Q: What does r2SCAN give for C1 Pb1 Ta3 (Cmcm)?
A: The K$_0$ is 142 GPa.

Q: What does PBEsol give for Fe2 Hg1 Pd12 Zn1 (I4/mmm) (spins ferromagnetic)?
A: The density of states within about 0.4 eV of the Fermi energy is 0.879 states/eV per atom, the spin polarisation of the electronic states near the Fermi level is -15.58 % and the maximum atom-resolved spin moment is 3.204 Bohr magnetons.